formula & space group & method & volume [Å³/atom] \\
\hline
AgZnGaSe$_{3}$ & I$\bar{4}$2d & DFT (r2SCAN) & 24.1 \\
ScRuGe & P$\bar{6}$2m & r2SCAN+rVV10 & 16.0 \\